Computed values

- normal-density amorphous SiO₂ generated by bond switching, one H2 molecule: r2SCAN on r2SCAN+rVV10 geometries (remark: the same calculation in r2SCAN+rVV10 missed its lab check on average over such films; the glass is a bond-switching model; in some cells what the saddle joins is unconfirmed) 5-cell median of the bottleneck energy on the easiest permeation path through the glass, relative to the permeant in vacuum 0.25 eV, activation energy for diffusion, from the most stable site to the top of the easiest path through the glass (median of 5 cells) 0.31 eV